Computed values

Crystal, Symmetry, Case, Method, Remark, Result
Ba2SrBi2, Cmc21, T = 600 K, r2SCAN+rVV10, -, lattice thermal conductivity (kL) 0.34 W/mK; phonon thermal conductivity of the isotopically pure crystal 0.34 W/mK; phonon thermal conductivity κph in grains of size 100 nm 0.30 W/mK; lattice heat diffusivity 0.37 mm²/s; isochoric heat capacity Cv 0.91 MJ/(m³ K); heat-capacity-weighted anharmonic phonon linewidth as a percentage of frequency 7.2
zirconium germanate, I41/amd, T = 600 K, r2SCAN, -, a-axis phonon thermal conductivity κph 6.5 W/mK; κ_lat (b axis) 6.5 W/mK; c-axis phonon thermal conductivity kph 7.6 W/mK
LaInPO, R-3m, at 300 K, r2SCAN, -, a-axis phonon thermal conductivity κph 10 W/mK; κ_lat (b axis) 10 W/mK; c-axis phonon thermal conductivity kph 6.7 W/mK
Ga(SO4)F, C2/c, at 300 K, r2SCAN, -, a-axis phonon thermal conductivity κph 6.7 W/mK; κ_lat (b axis) 2.7 W/mK; c-axis phonon thermal conductivity kph 5.5 W/mK
MnBO3, C2/c, at 600 K, r2SCAN+U, -, lattice thermal conductivity (kL) 7.4 W/mK; phonon thermal conductivity of the isotopically pure crystal 7.5 W/mK; phonon thermal conductivity κph in grains of size 100 nm 6.2 W/mK; lattice heat diffusivity 1.9 mm²/s; isochoric heat capacity Cv 3.83 MJ/(m³ K); heat-capacity-weighted anharmonic phonon linewidth as a percentage of frequency 2.1
theta-copper dialuminide, -, T = 600 K, r2SCAN, "metallic, and in good metals electrons carry most of the heat; by r2SCAN, their part is 130 W/(m K) at 300 K; the lattice part leaves out scattering by electrons, so may be too high", lattice thermal conductivity (kL) 2.8 W/mK; phonon thermal conductivity of the isotopically pure crystal 2.8 W/mK; phonon thermal conductivity κph in grains of size 100 nm 2.2 W/mK; lattice heat diffusivity 0.99 mm²/s; isochoric heat capacity Cv 2.81 MJ/(m³ K); heat-capacity-weighted anharmonic phonon linewidth as a percentage of frequency 5.0
Sr2Cu(PO4)2, C2/m, T = 600 K, r2SCAN, -, a-axis phonon thermal conductivity κph 1.6 W/mK; κ_lat (b axis) 1.9 W/mK; c-axis phonon thermal conductivity kph 1.3 W/mK
Ba2Mg2CuP3, P63/mmc, T = 600 K, r2SCAN, -, lattice thermal conductivity (kL) 1.4 W/mK; phonon thermal conductivity of the isotopically pure crystal 1.4 W/mK; phonon thermal conductivity κph in grains of size 100 nm 1.2 W/mK; lattice heat diffusivity 0.84 mm²/s; isochoric heat capacity Cv 1.66 MJ/(m³ K); heat-capacity-weighted anharmonic phonon linewidth as a percentage of frequency 5.2
CuGa5Se8, P-42m, T = 300 K, r2SCAN, -, lattice thermal conductivity (kL) 6.5 W/mK; phonon thermal conductivity of the isotopically pure crystal 6.6 W/mK; phonon thermal conductivity κph in grains of size 100 nm 3.4 W/mK; lattice heat diffusivity 4.0 mm²/s; isochoric heat capacity Cv 1.64 MJ/(m³ K); heat-capacity-weighted anharmonic phonon linewidth as a percentage of frequency 0.95
SrMnPtO6, P312, T = 600 K, r2SCAN, -, a-axis phonon thermal conductivity κph 3.7 W/mK; κ_lat (b axis) 3.7 W/mK; c-axis phonon thermal conductivity kph 1.7 W/mK
CaGeF6, R-3, T = 300 K, r2SCAN, -, a-axis phonon thermal conductivity κph 1.6 W/mK; κ_lat (b axis) 1.6 W/mK; c-axis phonon thermal conductivity kph 2.3 W/mK
Ru4Si3, Pnma, T = 300 K, r2SCAN, "metallic, and in good metals electrons carry most of the heat; the lattice part leaves out scattering by electrons, so may be too high", a-axis phonon thermal conductivity κph 3.4 W/mK; κ_lat (b axis) 3.8 W/mK; c-axis phonon thermal conductivity kph 2.9 W/mK